Compound	Space group	Theory	Remark	E_mix (ref. Hf3Rh2In3 and Sc3Rh2In3, both P-62m) [meV/atom]
orthorhombic Hf3Sc3Rh4In6	Amm2	PBEsol	doubtful	-2.888